Computed values

Calculations on GeSiC2 in No. 187 with LDA yield a calculated minimum direct band gap of 1.511 eV.